First-principles data

| formula | theory | remark | thermochemical threshold at 0 K [eV] |
|---|---|---|---|
| ion-pair production in the gas phase (e + MoF4(NH2) → NH2⁺ + MoF4⁻ + e) | B2GP-PLYP-D3(BJ)//ωB97X-D3(BJ) | not checked against measurements | 11.74 |
| reaction Ag(PF3)(g) + e⁻ → Ag(g) + PF3⁺(g) + 2e⁻ | r2SCAN-D4//ωB97X-D3(BJ) | not checked against measurements | 11.27 |